Calculations on ScHfIr2 (space group I4/mmm) with vdW-DF3-opt2 yield an electronic DOS in a window of about ±0.2 eV centered on the Fermi energy of 0.506 states/eV per atom and a mean Fermi speed of 5.163 10⁵ m/s.
Calculations on Au2AgCuIn2 (space group C2) with r²SCAN yield an electronic DOS in a window of about ±0.2 eV centered on the Fermi energy of 0.248 states/eV per atom, a Drude plasma energy ħω_p averaged over directions of 6.476 eV and a direction-averaged resistivity scaling figure of merit (ρ0λ) of 13.54 10⁻¹⁶ Ω m².